Calculated properties

- ordered In₀.₆₂₅Ga₀.₃₇₅N (Pm), P on the N site (site 7 of 8), 1 out of 16: DD-RSH-CAM calculated max. energy gap near EF 0.458 eV, calculated HOMO-LUMO energy gap ΔEHL 0.458 eV